DFT results

- AlSiCN (P3m1): r2SCAN (remark: without LO-TO splitting) maximum zone-center phonon frequency (no LO-TO splitting) 801 cm⁻¹
- CaScCo2Pb2 (No. 164): PET-OMat-S (machine-learned potential) (remark: without LO-TO splitting) maximum zone-center phonon frequency (no LO-TO splitting) 219 cm⁻¹
- ScNiGa (No. 194): TPSS density of states N(E) averaged over approximately EF ± 0.2 eV 0.516 states/eV per atom
- hexagonal dinickel phosphide: HSE06 theoretical energy band gap 0.00 eV; vs experimental value: band gap 0 eV (metallic, no gap)